Calculated properties

Calculations on an O atom (bonded to 2 O) of intact adsorbed O3 on bare NiSi (010) substrate (Pnma axes, b < a, c) (at a coverage of 0.89/nm²) with r2SCAN ΔSCF on r2SCAN+rVV10 geometries (remark: not checked against measurements; the thin slab distorts; the surface is metastable, as it has a lower form; at best metastable, as a reacted form is lower) yield a core-level O 1s binding-energy shift (relative to O bonded to 2 O in gaseous O3, after adding the adsorbate-free surface's work function) of -9.86 eV, an initial-state part of the O 1s shift (relative to O bonded to 2 O in gaseous O3, after adding the adsorbate-free surface's work function) of -4.64 eV and a final-state (screening) part of the O 1s shift (relative to O bonded to 2 O in gaseous O3, after adding the adsorbate-free surface's work function) of -5.22 eV.

Calculations on SiH₃(OH) adsorbed on α-cristobalite SiO₂(101) with 4.9 × 10¹⁴ single silanols per cm² (adsorbed without dissociation, 0.61/nm²) with RPBE-D3//r2SCAN+rVV10 (remark: the same calculation in r2SCAN+rVV10 missed its lab check) yield an E_ad (negative values indicate attraction to the surface) of -0.61 eV.

Calculations on a surface Mo atom (bonded to 2 O and 10 Mo, and to Ru of the adsorbate; 1.1 Å below the adsorbate-free surface's top heavy atom) beside intact adsorbed (benzene)(1,3-cyclohexadiene)ruthenium on Mo(110) slab with a p(2×1) array of O adatoms in threefold-coordinated hollows (½ monolayer) (at a coverage of 0.89/nm²) with RPBE ΔSCF on r2SCAN+rVV10 geometries (remark: its lab check passed, but had no case like this; partly dissociated, with a bond stretched by over 18%; at best metastable, as a reacted form is lower) yield a Mo 3d5/2 core-level binding energy (CLBE, Fermi-level reference, aligned to one measured peak) of 228.14 eV and a Mo 3d5/2 core-level shift with respect to the substrate line of 0.24 eV.

With r²SCAN, we obtain for V on Mg's site in MgO (space group Fm-3m) (neutral, 3 unpaired electrons) an off-center displacement of V of 0.00 Å.

Calculations on the reaction dmbd* + O* → CH3C(CH)C(CH2)CH3* + OH* on Ru(10-11) (dmbd: 2,3-dimethylbutadiene) with r2SCAN+rVV10//rev-vdW-DF2 (remark: the same calculation in rev-vdW-DF2 missed its lab check) yield an activation energy E_a (reference: reactants adsorbed separately) of 1.26 eV.

Calculations on a P-on-N substitution (PN) in AlN (lowest-energy structure taken separately for each charge) with r²SCAN (remark: one charge would lose its carrier to a band; not checked against measurements) yield an ε(2+/1+) − E_v of -0.17 eV, a shift per unit pressure of the (+2/+1) defect level measured from the valence band edge, E_T − E_V of 2 meV/GPa and a pressure coefficient of the energy separation from the (+2/+1) level up to the CBM of 40 meV/GPa.

With r2SCAN-D4//ωB97X-D3(BJ), we obtain for SiCl₄ + CH₃OH → SiCl₃OCH₃ + HCl (gas-phase protonolysis) (remark: the same calculation in ωB97M-V missed its lab check on activation energies) an enthalpic barrier at 298 K from infinitely separated reactants along the singlet reaction path of 57.7 kJ mol⁻¹.

With r²SCAN, we obtain for one carbon atom introduced into the amorphous Ti₄₂Si₈N₅₀ structure (1.99, 2.01 and 2.13 Å from nearby titanium atoms, at the highest TS of one cell's lowest-barrier percolating path) (remark: a learned potential made the glass) a Bader atomic charge q(C) of -1.38 e, an approximate partial volume of C of -0.1 Å3 and a largest displacement of any host atom (here N) of 1.54 Å.

Calculations on one N atom replacing one O atom in amorphous In-Zn oxide (In:Zn atomic ratio 2:1) (O site, d(O–Zn) = 1.96, 2.04 Å and d(O–In) = 2.13, 2.20 Å in the pristine structure) with HSE06 (relaxed in HSE06) (remark: a learned potential made the glass; not checked against measurements, and a related check on crystals missed; the RPA puts such levels lower in energy; one site in one model) yield an E_c − ε(1+/1-) of 0.66 eV.

With RPBE//rev-vdW-DF2, we obtain for SiBr₂I₂ adsorbed on the Si-terminated TiSi(210) surface (b < c < a) (remark: the same calculation in rev-vdW-DF2 missed its lab check; an adsorbate has partly split; some starts fell apart, so it may be short-lived) an adsorption energy, with more negative values meaning stronger binding of -0.60 eV and a formation energy w.r.t. HBr(g) + SiH₄(g) + HI(g) + H₂(g) of -3.07 eV.

Calculations on one excess Y atom in hydrogenated a-SiN at 20 at.% H (+1 charge state, Fermi level at the middle of the gap, averaged over supercells using the most stable site in each) with r²SCAN (remark: not checked against measurements; the glass is a bond-switching model) yield a heat of solution relative to bulk Y of -2.21 eV and an E_sol vs. isolated Y atom of -6.32 eV.

With HSE06 on r2SCAN geometries, we obtain for an O atom (bonded to 3 In and 1 Ga; 2.16 Å from the defect) at an O vacancy holding one H (charge +1; as H on metal; the missing O was bonded to 4 In; nearest metals In at 2.0 Å, In at 2.3 Å, In at 2.4 Å, In at 2.4 Å and In at 3.4 Å) in amorphous 3:1:2 indium-gallium-zinc oxide (remark: such values missed their lab check; a learned potential made the glass; the structure isn't a minimum in HSE06; includes a lasting rearrangement of the glass) a C_Q (e²qQ/h) of ¹⁷O of 2.82 MHz.

With DD-PBE0, we obtain for interstitial H in amorphous In-Ga-Zn oxide (In:Ga:Zn = 2:1:1) (remark: a learned potential made the glass; not checked against measurements) a σ[ε(+1/-1)] over sites (q = -1: hydride only) of 0.17 eV.

With r2SCAN+rVV10, we obtain for an unsupported (101) nanosheet comprising 5 cationic layers of t-Hf₀.₅Zr₀.₅O₂ (P42/nmc) (Miller indices referred to a 3.6 × 3.6 × 5.2 Å cell, alternating Hf and Zr planes, 2 O replaced by NH per 45 Å² cell on each surface) (remark: not checked against measurements; sensitive to the arrangement of H) a distance between cation planes 1 and 2, counting from the side with the higher vacuum potential of 2.905 Å, a distance between cation planes 2 and 3, counting from the side with the higher vacuum potential of 2.936 Å, a distance between cation planes 3 and 4, counting from the side with the higher vacuum potential of 2.937 Å and a distance between cation planes 4 and 5, counting from the side with the higher vacuum potential of 2.902 Å.

Calculations on a defect pair of a vacant O site and a N-on-O substitution (VO–NO) in ZnO (charge 0, spin 1/2, about Cs symmetry, nucleus: O with 4 Zn at 1.94 to 1.99 Å, 1.94 Å from the atom with the most spin, mean of 2 alike, the lower in isotropic coupling's size of 2 such) with r2SCAN on HSE06 geometries (remark: this charge is never the stable one; in a test radical the isotropic part was over 25% off the all-electron value) yield an isotropic ¹⁷O HFCC of -14.1 MHz and an A_dip(¹⁷O) (A∥ = A_iso + 2A_dip) of -3.48 MHz.

Calculations on the reaction Ru(tmm)(CO)3 → Ru(tmm)(CO)2* + CO (Ru(tmm)(CO)3 = tricarbonyl(trimethylenemethane)ruthenium) at a full inhibitor layer of benzenethiol (bound by PhSH + NH2* → C6H5S* + NH3; 3.4 per nm²) on amorphous Si₃N₄ with 4.3 NH₂ and 4.3 NH per 100 Å² of surface (1.16 nm² supercell, gas pressure 10 Pa) with transition-state theory on ωB97M-V//r2SCAN+rVV10 (remark: not checked against measurements; a higher saddle may lie on the way; from a constrained structure, not a true saddle; its edge-sharing tetrahedra may be unusually reactive; one patch of a glass that a learned potential made; the slab has a lower form; with estimated vibrations) yield a k_B T² d ln k/dT for the reaction from the adsorbed state at 250 °C of 2.86 eV, a decadic logarithm of the rate coefficient in s⁻¹ for reaction out of the adsorbed state at 250 °C of -14.1, a common logarithm of the rate coefficient for the reverse process (per second) at 250 °C of 11.1 and a base-10 logarithm of the reactive sticking coefficient, 250 °C of -27.1.